{"compound": "hexagonal MoPb₂", "space_group": "#180", "method": "PET-MAD-S 1.6 (machine-learned potential)", "volume per atom [Å³/atom]": 22}
{"compound": "orthorhombic Ti₂W₅", "space_group": "#69", "system": "+1% uniaxial strain along [100]", "method": "EAM (force field)", "volume per atom [Å³/atom]": 16}